## MoNbInO<sub>7</sub> [P2<sub>1</sub>/m]
r²SCAN+rVV10 results
calculated energy gap: 2.3 eV

## Al<sub>3</sub>CaRbSi<sub>5</sub>O<sub>16</sub> [P3]
HSE results
calculated energy gap: 5.0 eV

## Li<sub>2</sub>N<sub>2</sub>H<sub>7</sub>As [C2]
G0W0 with spin-orbit coupling results
calculated energy gap: 3.7 eV

## orthorhombic yttrium molybdate [Pbcn]
HSE results
calculated energy gap: 5.5 eV
lab value: Y2Mo3O12 (phase not stated): optical gap 4.1 eV (undoped, sol-gel sample, absorbs water, optical absorption)

## ZnCd<sub>2</sub>CaO<sub>4</sub> [R-3m]
HSE results
calculated energy gap: 2.3 eV

## NiBeF<sub>6</sub> [R-3]
HSEsol results
calculated energy gap: 3.8 eV

## Ba24Zr3RuO31S [P4mm]
HSE results
calculated energy gap: 2.3 eV

## SnGeSi<sub>8</sub> [I-4]
r²SCAN+rVV10 results
calculated energy gap: 0.7 eV

## Sr<sub>6</sub>Pb<sub>12</sub>O<sub>4</sub>H<sub>4</sub>S<sub>15</sub>Br<sub>2</sub> [C2/m]
DD-r²SCANH with spin-orbit coupling results
calculated energy gap: 1.2 eV

## Ca<sub>7</sub>N<sub>10</sub> [C2/m]
HSE results
calculated energy gap: 0.8 eV

## lithium perrhenate [I4<sub>1</sub>cd]
r²SCAN results
calculated energy gap: 4.6 eV

## ReAl<sub>7</sub>In<sub>8</sub>Cu<sub>16</sub>S<sub>32</sub> [P-4]
HSE results
calculated energy gap: 1.3 eV

## SrSi2O2 [P-3m1]
r²SCAN results
calculated energy gap: 0.0 eV

## V<sub>2</sub>Ba<sub>3</sub>S<sub>8</sub> [C2/c]
HSE results
calculated energy gap: 2.1 eV

## Ru<sub>3</sub>Hf<sub>5</sub> [P4/mmm]
r²SCAN results
calculated energy gap: 0.0 eV

## TlKI<sub>4</sub> [I4mm]
G0W0 with spin-orbit coupling results
calculated energy gap: 2.6 eV

## Ag<sub>2</sub>SiTe<sub>3</sub> [Cc]
HSE results
calculated energy gap: 1.1 eV

## ReSiP [P3m1]
r²SCANh results
calculated energy gap: 0.4 eV

## AgLiK<sub>2</sub>P<sub>2</sub>O<sub>7</sub> [C222<sub>1</sub>]
r²SCAN results
calculated energy gap: 3.8 eV

## Au<sub>3</sub>LuO<sub>6</sub> [P-3m1]
DD-r²SCANH with spin-orbit coupling results
calculated energy gap: 3.3 eV

## Zr<sub>3</sub>ScC<sub>4</sub> [R-3m]
r²SCAN results
calculated energy gap: 0.0 eV

## LiKSiB<sub>3</sub> [R-3m]
HSE results
calculated energy gap: 1.9 eV

## SnCd<sub>7</sub>BeSi<sub>7</sub>As<sub>12</sub>P<sub>4</sub> [P1]
B3LYP results
calculated energy gap: 1.7 eV

## BeGeB<sub>2</sub>N<sub>4</sub> [I-4]
r²SCAN results
calculated energy gap: 3.9 eV